DFT results

We ran HSE06 ΔSCF on r²SCAN+rVV10 geometries on an O atom (in C2H5O; bonded to C, and to 2 In of the surface) of the adsorbed product of the step OH* + EtOH → OEt* + H2O on hydroxylated bixbyite In2O3(111), with 3.4 bridging OH per nm² (coverage 0.56 per nm²) (remark: the product may have lower forms) and found that its core-level O 1s binding energy (from the vacuum level of the adsorbate-free surface, calibrated to one measured line) is 534.94 eV and its core-level O 1s binding-energy shift (relative to the substrate's own line) is 1.11 eV.
When the Hf monomer at an A step (square microfacet) on Os(0001) is calculated with transition-state theory on RPBE with r²SCAN+rVV10's prefactor (remark: the same calculation in r2SCAN+rVV10 missed its lab check on barriers; the prefactor is assumed, and may be tenfold off), the rate per path of descending the step by exchange (25 °C) is 0.00062 s⁻¹, the rate per path of descending the step by exchange (100 °C) is 0.81 s⁻¹, the rate per path of descending the step by exchange (250 °C) is 2900 s⁻¹ and the rate per path of descending the step by exchange (400 °C) is 270000 s⁻¹.
When the reaction Si-O + HBr → Si-Br + H-O of one molecule with one Si-O bond in H-free amorphous silicon oxycarbide with 9 at.% C (Si42C10O64 model) (at one 1.66 Å bond picked as typical, with the attacked Si bonded to 3 O and 1 C, and the leaving O to 2 Si at an angle of 129° to the bond) is calculated with PBE0-D3(BJ) on r²SCAN+rVV10 geometries (remark: the same calculation in r2SCAN+rVV10 missed its lab check on reaction energies; the glass is a bond-switching model; the attacked bond doesn't fully break), the reaction energy (from the free gas and the empty glass, negative if favourable) is 1.45 eV.
When polar orthorhombic (Pca21) Hf0.5Zr0.5O2 with Mg on 6.25% of the cation sites and compensating vacancies on 3.12% of the O sites (clamped to the polar phase's (111) plane at +2% biaxial strain, in its own lowest orientation, one quasi-random Hf15Zr15Mg2O62 cell) is calculated with HSE06 on r²SCAN+rVV10 geometries (remark: not checked against measurements), the energy relative to the polar Pca21 film is 0.4 meV per formula unit.
When a near-interface V_S–N defect in an a-Al2O3/ML MoS2 stack (1.5 Å into the monolayer MoS2 from interface 1) is calculated with TASK (remark: one site in one model; shallow levels aren't counted), the stable charge with the Fermi level at the VBM of monolayer MoS2 is 1 e and the stable charge with the Fermi level at the CBM of monolayer MoS2 is -1 e.
When the ligand transfer F* + SiHCl(CH3)2 → H* + SiFCl(CH3)2, which hands H to a top Si atom (originally bonded to 3 O and 1 F) on α-cristobalite SiO2(101) with an F coverage of 4.9 nm⁻² (1.63 nm² cell) is calculated with r²SCAN+rVV10 (remark: not checked against measurements), the adsorption energy before reaction (negative if bound) is -0.38 eV, the reaction energy (from the separated reactants to the separated products) is -0.01 eV, the reaction energy (from the separated reactants to the adsorbed products, before desorption) is -0.44 eV and the desorption energy of the gaseous product is 0.43 eV.
When an additional iridium atom in the amorphous GeSe matrix (charge -1, mean over cells' lowest sites) is calculated with r2SCAN (remark: a learned potential made the glass), the Bader charge of Ir is -0.34 e and the net spin moment is 0.0 μB.
When an O atom (of a hydroxyl; neighbours Zn at 1.92 Å (which has 4 O), Zn at 2.03 Å (5 O), Zn at 2.15 Å (4 O); H at 0.973 Å; 0.97 Å from the defect) at interstitial H (charge +1; as a hydroxyl; nearest metals Zn at 2.4 Å, Zn at 2.5 Å, Zn at 2.7 Å, Zn at 2.8 Å and Ga at 3.1 Å) in a-In–Ga–Zn–O with cation ratio In:Ga:Zn = 3:1:2 is calculated with LAK ΔSCF on r²SCAN geometries (remark: a learned potential made the glass; without the cell's charged background, about 0.2 eV higher per unit of positive charge), the core-level O 1s binding-energy shift (relative to its element's mean in the defect-free film) is 1.97 eV.
When an O atom (bonded to 3 In and 1 Ga at 1.85 to 2.36 Å) (the lower in coupling of 2 such) in amorphous In-Ga-O with In:Ga = 2:1 (defect-free, quenched sample 3) is calculated with HSE06 on r²SCAN geometries (remark: such values missed their lab check; a learned potential made the glass), the quadrupole coupling C_Q of ¹⁷O is -2.70 MHz.
We ran HSE06 on a defect pair of an yttrium atom occupying a zirconium lattice site and a fluorine atom occupying an oxygen lattice site in zirconium orthosilicate (I41/amd) (in its lowest form at each charge) (remark: not checked against measurements) and found that its lowest principal value of the elastic dipole (positive if it expands the crystal) (charge 0) is 9.6 eV, its middle principal value of the elastic dipole (positive if it expands the crystal) (charge 0) is 11.3 eV and its highest principal value of the elastic dipole (positive if it expands the crystal) (charge 0) is 14.9 eV.
When an O vacancy with added N near the interface of SiO2 on the polar faces of 4H-SiC (0.9 Å into the amorphous SiO2 from interface 1, the Si face, (0001), of 4H-SiC against SiO2) is calculated with HSE06 (remark: one site in one model; its rebonding leaves an atom further out short of a bond; not checked against measurements), the binding energy (positive if bound) relative to a free N atom (charge +2 before and after) is 4.03 eV and the binding energy (positive if bound) relative to a free N atom (charge +1 before and after) is 5.29 eV.
We ran r2SCAN on a defect pair of a vacant boron site and a carbon atom occupying a boron lattice site in hexagonal boron nitride (at the measured lattice, charge -2) (remark: such values missed their lab check, which had only other elements) and found that its initial-state B 1s binding-energy shift from the perfect crystal (one atom 2.1 Å from the defect's centre) is -1.65 eV, its initial-state B 1s binding-energy shift from the perfect crystal (one atom 2.2 Å from the defect's centre) is -1.70 eV, its initial-state B 1s binding-energy shift from the perfect crystal (one atom 2.5 Å from the defect's centre) is -1.81 eV, its initial-state B 1s binding-energy shift from the perfect crystal (one atom 2.6 Å from the defect's centre) is -1.76 eV, its initial-state B 1s binding-energy shift from the perfect crystal (one atom 2.8 Å from the defect's centre, the lower in value of 2 sorts there) is -2.82 eV and its initial-state B 1s binding-energy shift from the perfect crystal (one atom 2.8 Å from the defect's centre, the higher in value of 2 sorts there) is -2.56 eV.